First-principles data

amorphous In-Ga oxide (In:Ga = 1:5), O atom (bonded to 1 In and 2 Ga at 1.82 to 2.11 Å) (the higher in coupling of 2 such), defect-free, quenched sample 6
functional: r²SCAN
remark: such values missed their lab check; a learned potential made the glass
¹⁷O quadrupole coupling constant (C_Q): 5.11 MHz
quadrupolar asymmetry parameter ηQ: 0.26

vapor-phase conversion of SnH3(CH3) and BH3 into SnH4 and BH2CH3 by exchange of ligands
functional: transition-state theory with Eckart tunneling on ωB97M-V//ωB97X-D3(BJ)
remark: not checked against measurements
base-10 logarithm of the high-pressure-limit probability of reaction per collision at 100 °C: -9.6
base-10 logarithm of the high-pressure-limit probability of reaction per collision at 200 °C: -8.4
base-10 logarithm of the high-pressure-limit probability of reaction per collision at 300 °C: -7.6
base-10 logarithm of the high-pressure-limit probability of reaction per collision at 400 °C: -7.1